Calculated properties

An O atom (bonded to 2 In and 1 Ga at 1.81 to 2.28 Å) in a-InGaZnO (In:Ga:Zn = 3:2:1) (quenched structure 2, no defects) was studied in LAK on r2SCAN geometries (remark: such values missed their lab check; a learned potential made the glass), where its nuclear quadrupole coupling constant C_Q of ¹⁷O equals 4.71 MHz. Within r2SCAN meta-GGA, antimony-doped 4H-SiC (P6_3mc) containing 3.0×10²¹ cm⁻³ of substitutional Sb_C (6.25% of that sublattice) (charge-neutral periodic doping, hexagonal site bonded to 4 silicon atoms, cell fixed to the undoped r2SCAN lattice, dopant site symmetry 3m, no spin-orbit interaction) (remark: not checked against measurements; another form is close in energy, and other methods may prefer it; the valence band edge is ill-defined) is found to have a theoretical mean energy of the lowest minority-spin impurity band in the gap (above the valence band edge) of 0.23 eV, a theoretical bottom of the lowest minority-spin impurity band in the gap (above the valence band edge) of -0.22 eV, a theoretical top of the lowest minority-spin impurity band in the gap (above the valence band edge) of 1.37 eV, an occupied fraction of the lowest minority-spin defect band inside the band gap of 100 %, a share on Sb of the lowest minority-spin impurity band in the gap of 36 % and a contribution of the neighbors of Sb to the lowest minority-spin impurity band in the gap of 16 %. The reaction [CH3O3S]* + Ru(tmm)(CO)3 → [CH3O3S]Ru(tmm)(CO)2* + CO (Ru(tmm)(CO)3 = tricarbonyl(trimethylenemethane)ruthenium) at a full inhibitor layer of methanesulfonic acid (bound by MeSO3H + NH2* → CH3SO3* + NH3; 3.4 per nm²), less one molecule per cell, on amorphous Si3N4 with 4.3 NH2 and 4.3 NH per nm² (1.16 nm² cell, gas at 10 Pa) was studied in transition-state theory on ωB97M-V//r2SCAN+rVV10 (remark: not checked against measurements; an unconfirmed saddle; its edge-sharing tetrahedra may be unusually reactive; one patch of a glass that a learned potential made; the slab has a lower form; with estimated vibrations), where its Arrhenius activation energy of the reaction from the adsorbed state at 250 °C equals 1.77 eV, its common logarithm of the forward reaction rate coefficient (per second, from the adsorbed state) at 250 °C equals -3.6, its log10 of the backward rate constant (s⁻¹) at 250 °C equals 6.6 and its log10 γ (γ = reaction probability per collision) at 250 °C equals -15.4. Within r2SCAN + defect scattering theory, Cl on Si's site in Pt2Si (I4/mmm) (remark: not checked against measurements) is found to have a Tr(Δρ0)/(3c) (c → 0) of 24.2 μΩ cm per at.%, a dρ_0,a/dc (c → 0) of 30.4 μΩ cm per at.% and a residual resistivity increase per at.% of defects along [001], dilute limit of 12.0 μΩ cm per at.%. Within RPBE on rescaled rev-vdW-DF2 geometries, Ga_Si in CoSi(100) (Co/Si-terminated, site depth 3.0 Å) (remark: the same calculation in rev-vdW-DF2 missed its lab check on pure metals) is found to have an energy of segregation from the corresponding site 4.4 Å deep to this site (negative if favorable) of 0.00 eV. The reaction HfCl3* → HfCl2* + Cl* (further dissociation; following HfCl4 → HfCl3* + Cl*; the grafted Hf is bonded to three O of the surface) on clean a-InGaZnO4 slab (simulation cell of area 1.16 nm²) was studied in transition-state theory on r2SCAN+rVV10 (remark: not checked against measurements; one patch of a glass that a learned potential made; other bonds change too), where its log₁₀[k(100 °C)/s⁻¹] for the barrier-crossing step equals 7.8, its log₁₀[k(200 °C)/s⁻¹] for the barrier-crossing step equals 8.7, its log₁₀[k(300 °C)/s⁻¹] for the barrier-crossing step equals 9.2 and its log₁₀[k(400 °C)/s⁻¹] for the barrier-crossing step equals 9.6. Within r2SCAN meta-GGA, an In atom (bonded to 6 O; 3.65 Å from the defect) at interstitial H (charge -1; as H on metal; nearest metals In at 1.8 Å, In at 2.1 Å, Ga at 2.9 Å, In at 3.6 Å and In at 3.7 Å) in a-InGaZnO (In:Ga:Zn = 10:1:1) (remark: such values missed their lab check, which had only other elements; a learned potential made the glass; usually not the lowest form at this charge; the sign means little, as η is near 1) is found to have a C_Q (e²qQ/h) of ¹¹⁵In of 72 MHz and an EFG asymmetry parameter η of 0.96. Within GGA-PBEsol, pseudomorphic Cu on Ag(100) (remark: the same calculation in r2SCAN+rVV10 missed its lab check on wetting) is found to have a layer 1 addition energy per atom, relative to the equilibrium bulk metal (negative: wets) of 0.53 eV, an incremental formation energy per atom of layer 2 vs. unstrained bulk metal of 0.04 eV, an incremental formation energy per atom of layer 3 vs. unstrained bulk metal of 0.07 eV, a surface energy change Δγ at 1 ML, with the film metal referenced to its bulk of 1.03 J/m², a binding energy per atom of the first monolayer relative to free atoms (positive = bound) of 3.55 eV and an energy per atom for the first ML to go subsurface, under the outermost substrate layer of -0.33 eV.